Simulation summary

| formula | case | theory | nearest-neighbor Zn-O distance (charge state +1) [Å] | off-centre displacement of the Zn atom at charge +1 [Å] | nearest-neighbor Zn-O distance (charge state 0) [Å] | off-centre displacement of the Zn atom at charge 0 [Å] |
|---|---|---|---|---|---|---|
| normal spinel magnesium aluminate | Zn dopant on an Al site | HSE06 | 1.99 | 0.00 | 2.00 | 0.00 |